Calculated properties

CHNC dissociation into CH and CN on the Ni-terminated (100) surface of δ-Ni$_2$Si (lattice axes b < a < c) by harmonic transition-state theory on r2SCAN+rVV10//rev-vdW-DF2 (remark: the same calculation in rev-vdW-DF2 missed its lab check on barriers) → log10(k$_1$/s⁻¹), forward step, T = 200 °C 8.0, log10(k$_1$/s⁻¹), forward step, T = 300 °C 8.9, log10(k$_1$/s⁻¹), forward step, T = 400 °C 9.6, log10(k$_{rev}$/s⁻¹) at 300 °C, per site at unit coverages 1.8
Al(N(CH$_3$)$_2$)Cl bound to the mixed Al–Rh termination of RhAl(110) by rev-vdW-DF2 → shortest Al–Rh bond length between adsorbate and surface 2.53 Å, shortest adsorbate-surface Al-Al bond length 2.70 Å, shortest N–Al bond length between adsorbate and surface 2.05 Å, Al–N bond distance in the adsorbate 1.94 Å, C–N bond distance in the adsorbate 1.48 Å, Al–Cl bond distance in the adsorbate 2.14 Å
B3 AlP, $\mathrm{O_{P}}$ center, charge state +1, off-center O, free-carrier scattering neglected, defect concentration 1×10²⁰ cm⁻³ by r2SCAN + T-matrix and Boltzmann transport (remark: this method missed its lab check on dopants that give free carriers; the defect's scattering is probably a little low) → κ$_{lat}$(200 K) 72.3 W/mK, κ$_{lat}$(400 K) 40.4 W/mK, κ$_{lat}$(600 K) 28.9 W/mK
aqueous [Bi(NH3)6(H2O)2]³⁺, dodecahedral, singlet by ωB97M-V/SMD//B3LYP-D4 with 12 explicit outer waters → total IAO charge on the outer water molecules 0.32 e
one Ni atom on free-standing monolayer h-BN with a divacancy by RPBE on r2SCAN+rVV10 geometries (remark: the same calculation in r2SCAN+rVV10 missed its lab check) → −ΔE$_{ads}$ at the most stable site, relative to the free atom 6.46 eV, energy of the transition state for crossing the sheet, with the free atom as zero -6.05 eV, lowest-energy-site energy with respect to an adatom on the pristine monolayer -6.03 eV, transition-state energy for passing through the sheet, relative to an adatom on the pristine sheet -5.62 eV
O-site N in amorphous In-Ga mixed oxide ([In]:[Ga] = 3:1), at the oxygen site whose three bonds to indium measured 2.14, 2.19 and 2.28 Å before defect formation by DD-PBE0 (remark: a learned potential made the glass; not checked against measurements, and a related check on crystals missed; one site in one model) → incorporation energy of ½N$_2$ into the O vacancy (initial charge 0, final charge -1, Fermi energy at the CBM, negative if exothermic) 0.61 eV, incorporation energy of ½N$_2$ into the O vacancy (initial charge +2, final charge -1, Fermi energy at the CBM, negative if exothermic) 0.29 eV
O_i in a-InGaZnO$_4$ (quench rate 270 K/ps), peroxide site, bond lengths at q = 0: O–Zn 1.91 and 1.98 Å on one end, O–Ga 1.91 Å and O–Zn 2.16 Å on the other by HSE06 (relaxed in HSE06) (remark: a learned potential made the glass; not checked against measurements, and a related check on crystals missed; the RPA puts such levels lower in energy; one site in one model) → transition level (0/−2) below E$_c$ 1.07 eV
Mo$_2$N(001) slab (β phase, Mo/N termination) with MoO$_2$Cl adsorbed by r2SCAN+rVV10//rev-vdW-DF2 (remark: the same calculation in rev-vdW-DF2 missed its lab check) → E$_{ads}$ (negative if bound) -5.79 eV, formation energy taking Mo(s), HCl(g), H$_2$O(g) and H$_2$(g) as the reference states -3.84 eV